Calculations on the reaction NH2* → NH* + H* (decomposition of an adsorbed fragment; the group's H moves to a surface Ge atom that is two bonds from its site, and its N atom bonds to a surface Ge atom that is bonded to its site) at neighbouring atoms of two dimers in one row (Ge-NH2 and Ge-H) on otherwise bare Ge(001)-(2×1) (slab model with a 2.56 nm² lateral cell) with transition-state theory on HSE06-D3(BJ)//r2SCAN+rVV10 (remark: r2SCAN+rVV10 missed its lab check on barriers; a spin crossing wasn't calculated; a state with two lone dangling bonds may have a lower, spin-polarized form; may be too high, as neighbouring dimers tilt alike at a saddle) yield a log10 of the rate constant in s⁻¹ at 300 °C of -5.1, a log10 of the rate constant in s⁻¹ at 400 °C of -2.5 and a log10 of the rate constant in s⁻¹ at 500 °C of -0.6.